First-principles data

## vacuum-separated Hf0.5Zr0.5O2 (101) slab containing 4 cation planes and constructed from the non-centrosymmetric orthorhombic structure (space group Pca2_1), P ∥ c, alt. Hf/Zr planes, F⁻ ads. on (+) face, O swapped for F on (−) face, 1 each per 37 Å²
r2SCAN on r2SCAN+rVV10 geometries results
remark: not checked against measurements; the bare film is only metastable
energy change from the bare film (per pair of charges put on the faces, taking up HF and giving off H2O, negative if favorable): -3.722 eV